Computed values

Within HSE06, GaBN2 (space group P-6m2) is found to have a calculated E_g^dir of 3.090 eV.